Calculated properties

[r2SCAN meta-GGA] reduced-density amorphous InGaZnO4 (ρ = 4.75 g cm⁻³), Zn atom (bonded to 4 O; 3.88 Å from the defect) at interstitial H (charge +1; as a hydroxyl; nearest metals Ga at 2.2 Å, Zn at 2.3 Å, Zn at 2.4 Å, In at 3.1 Å and Ga at 3.1 Å) (remark: not checked against measurements; a learned potential made the glass; includes a lasting rearrangement of the glass; without the cell's charged background, about 0.2 eV higher per unit of positive charge; with the core hole its sign may differ): initial-state ΔBE(Zn 1s) vs. the Zn mean in the defect-free film = 0.17 eV, initial-state zinc 1s core-electron binding energy minus that of the same atom without the defect = 0.05 eV